DFT results

clean Si(001)-(2×1) terraces separated by rebonded SB steps, reaction SiH2Cl2(g) → SiHCl2* + H* (dissociative adsorption) at two neighbouring rebonded atoms at a step's foot (bare Si and bare Si), 4.73 nm² cell | r2SCAN+rVV10 (remark: a structure isn't fully relaxed; the steps were kept buckled, though a level form with spins is lower in some methods) | ΔE<sub>ZPE</sub> of the product state, referenced to the separated reactants: 0.03 eV
quartz-type GeO<sub>2</sub>, Ru at the Ge position | r2SCAN with HSE06 band edges (remark: less sure for a partly filled d or f shell; a charge may not be stable; the host's gap may be too narrow) | (0/-) CTL above the VBM: 4.80 eV | (0/-) CTL below the CBM: 0.69 eV | (-/2-) CTL above the VBM: 5.02 eV | (-/2-) CTL below the CBM: 0.47 eV
reactant complex (RC) for MoOF<sub>4</sub> + Si(OH)<sub>2</sub>(OSiH<sub>3</sub>)<sub>2</sub> → MoO(OSi(OH)(OSiH<sub>3</sub>)<sub>2</sub>)F<sub>3</sub> + HF in the gas phase, singlet; second reactant: a molecular model of a geminal silanol; surface modeled: silica | PW6B95-D3(BJ)//ωB97X-D3(BJ) (remark: not checked against measurements) | ΔH_298 with respect to the isolated reactants: -74.8 kJ mol⁻¹
single Cu adatom on a pseudomorphic Ni overlayer two atomic layers thick on Cu(100) | PBEsol (remark: the same calculation in r2SCAN+rVV10 missed its lab check on metal adatoms; the added element's arrangement is assumed) | E<sub>ads</sub> (vs. isolated atom, negative = bound): -3.728 eV
gallium zinc oxide (amorphous, 1 Ga per 2 Zn), 14 non-hydroxyl O atoms (those within 4 Å of the defect) at interstitial H (charge +1; as a hydroxyl; nearest metals Zn at 2.5 Å, Zn at 2.7 Å, Zn at 2.8 Å, Ga at 2.8 Å and Ga at 3.1 Å) | r2SCAN (remark: not checked against measurements; a learned potential made the glass; includes a lasting rearrangement of the glass; without the cell's charged background, about 0.2 eV higher per unit of positive charge) | mean initial-state O 1s core-level shift (CLS) in binding energy vs. the same atoms without the defect: 0.07 eV
ZrC [Fm-3m], (100) surface, 16.5 Å slab, relaxed in the 1×1 cell, cut between atomic planes 2.36 Å apart, with Zr and C outermost on both sides, for the outermost C atom | r2SCAN | outward relaxation relative to the bulk-terminated position: -0.03 Å | in-plane shift Δr<sub>∥</sub> from the bulk lattice site: 0.00 Å | q<sub>Bader</sub>: -1.93 e | shortest C-Zr interatomic distance: 2.343 Å
gas-phase dissociative ionization e⁻ + ZnMe(OPh) → ZnMe⁺ + OPh + 2 e⁻ | r2SCAN-D4//ωB97X-D3(BJ) (remark: not checked against measurements) | reaction threshold energy from thermochemistry at 0 K: 10.48 eV
diamond-cubic Ge [Fd-3m], Pt on Ge's site, net spin 0 μB at charge 0 and 1 μB at charge -1 | r2SCAN (remark: the spin is unsure; other motions may carry the capture; the carrier changes its orbital on the way; such barriers missed their lab check, and real ones can be far lower) | non-radiative hole-capture barrier by Marcus theory, starting from charge state -1: 0.57 eV
L12 TiIr3 [Pm-3m], averaged over orientations, single crystal with fully diffuse surfaces | r2SCAN + a Boltzmann size-effect model (remark: not checked against measurements; its bulk resistivity comes from a calculation that missed its lab check) | 295 K resistivity of a square nanowire, 5 nm × 5 nm cross-section: 28.9 micro-ohm cm | 295 K resistivity of a square nanowire, 10 nm × 10 nm cross-section: 20.7 micro-ohm cm | 295 K resistivity of a square nanowire, 20 nm × 20 nm cross-section: 16.6 micro-ohm cm | 295 K resistivity of a square nanowire, 50 nm × 50 nm cross-section: 14.1 micro-ohm cm
substrate-free Hf<sub>0.5</sub>Zr<sub>0.5</sub>O<sub>2</sub> film with a thickness of 8 cation layers, cut parallel to the (001) plane of the polar Pca21 crystal, polar axis c, Hf and Zr in alternate planes, bare, faces named by its polarization as cut | r2SCAN+rVV10 (remark: not checked against measurements; the film left that phase as it relaxed, and what it became depends on the search) | out-of-plane distance between metal-ion layers 1 and 2, numbered from the positively poled face: 2.724 Å | out-of-plane distance between metal-ion layers 2 and 3, numbered from the positively poled face: 2.631 Å | out-of-plane distance between metal-ion layers 3 and 4, numbered from the positively poled face: 2.645 Å | out-of-plane distance between metal-ion layers 4 and 5, numbered from the positively poled face: 2.641 Å | out-of-plane distance between metal-ion layers 5 and 6, numbered from the positively poled face: 2.646 Å | out-of-plane distance between metal-ion layers 6 and 7, numbered from the positively poled face: 2.632 Å
one Na atom on defect-free freestanding single-layer 1T-PtS<sub>2</sub>, where it lands, in a periodic sheet of 48 atoms | HSE06+rVV10 on r2SCAN+rVV10 geometries (remark: the spin state depends on the k-mesh) | E<sub>HOMO</sub> − E<sub>vac</sub> (atom side): -4.17 eV | lowest unoccupied molecular orbital (LUMO) energy with respect to the vacuum on the atom's side of the sheet: -3.51 eV
the third intermediate in the aqueous cleavage of the Si-O bond of Si(OH)3-OGe(OH)3 (a cluster model of SiGe's oxide) by water, 3 further explicit waters, in pure water, associative path; at this point: adduct | ωB97M-V/SMD//B3LYP-D4 | Wiberg bond index (WBI) for the Si-O bond to the departing group: 0.36 | IAO charge on the central Si atom: 1.88 e | IAO partial charge of the leaving oxygen atom: -0.80 e
Ge-Si bond-breaking step in wet etching of SiGe (modeled by the Ge(SiH<sub>3</sub>)<sub>2</sub>F-SiH<sub>3</sub> cluster) by liquid water, 3 further explicit waters, in pure water, associative path | r2SCAN-D4/SMD//B3LYP-D4 (remark: this method missed its lab check; ωB97M-V's barriers for Ge and SiGe are far above those from measured etch rates) | ΔG‡(25 °C, largest rise from reactants or any earlier minimum): 154.5 kJ mol⁻¹ | log10 of the Eyring rate constant per bond (s⁻¹) in pure water at 25 °C: -14.3
two-atom system of uncharged Zr and Nb in free space, lowest electronic state found, head-on collision, by centre-of-mass energy | scalar-relativistic PBE0 (remark: not checked against measurements) | distance of closest approach at 1000 eV: 0.656 Å | distance of closest approach at 3000 eV: 0.468 Å
H-covered Ge<sub>0.875</sub>Sn<sub>0.125</sub>(001) 2×1 surface, epitaxially strained by −1.9% to match Ge, reaction H* + H* → H2(g) (recombinative desorption) at neighbouring atoms of two dimers in one row (Ge-H and Ge-H), 2.56 nm² cell | rev-vdW-DF2//r2SCAN+rVV10 (remark: r2SCAN+rVV10 missed its lab check on barriers; one random arrangement of the alloy) | activation energy: 1.10 eV | activation energy of the reverse reaction starting from the adsorbed products: 0.15 eV
amorphous mixed oxide of indium, gallium and zinc in the atomic proportions 3:1:1, O atom (neighbours Ga at 1.81 Å (which has 5 O), In at 2.13 Å (6 O), In at 2.18 Å (6 O)), defect-free, quenched sample 1 | HSE06 ΔSCF on r2SCAN geometries (remark: not checked against measurements; a learned potential made the glass) | O 1s XPS binding energy shift vs. the mean over O atoms in the defect-free film: -0.05 eV